YNi9In2 (P4/mbm): theory against experiment

### Lattice constant c
| source | value | notes |
|---|---|---|
| DFT (PBE) | 4.836 Å | calculated |
| expt. | 4.827 Å | YNi9In2 type |

### Lattice constant a
| source | value | notes |
|---|---|---|
| DFT (PBE) | 8.22 Å | calculated |
| expt. | 8.216 Å | superstructure to Ce(Mn0.55Ni0.45)11 type |
| expt. | 8.222 Å | YNi9In2 type |